- MnCoB2 (Pmn21), (100) surface, 9.1 Å film: DFT-PBE net magnetization 0.52 μB/atom
- Fe3Ni2 (Fmmm), (010) surface, 3.8 Å film: DFT-PBEsol net magnetization 1.95 μB/atom
- VSnS₂Se₂ (Pm, No. 6): DFT (LDA) net magnetization 0.08 μB/atom
- L12 Fe₃Ni: DFT-r2SCAN net magnetization 2.18 μB/atom
- MnCoSn₂O₆ (R3, No. 146): DFT-PBE (remark: not the ground state) net magnetization 0.80 μB/atom
- Fe₃Sn, (0001)-oriented film, ~8 Å thick: DFT-r2SCAN net magnetization 1.95 μB/atom
- Heusler FeCo₂In (Fm3̄m, No. 225): DFT-PBEsol net magnetization 1.27 μB/atom
- D022 VPd₃ (100) surface, 3.8 Å thin film: WC net magnetization 0.47 μB/atom
- Fe₆CoPtPd₂Ni₂ (Cm, No. 8): DFT-PBEsol net magnetization 1.66 μB/atom
- 1T-CrTe2 (P-3m1), sheet, 4 layers: rev-vdW-DF2 net magnetization 0.81 μB/atom
- CoFe, (110)-oriented film, ~12 Å thick: DFT-PBEsol net magnetization 2.25 μB/atom
- Fe2CoPd (P4/mmm), (110) surface, 3.9 Å film: DFT-PBE net magnetization 2.04 μB/atom